First-principles data

Formula; Symmetry; Theory; Remark; Result
SrZnIn2Sn; I4mm; r2SCAN+rVV10; doubtful: it includes the strain energy of another functional's geometry; ΔEf -0.4 eV/atom
Ta4MoPd; P4/mmm; EAM (force field); -; minimum optical phonon frequency ω_min at the Γ point (imaginary modes negative) 69.26 1/cm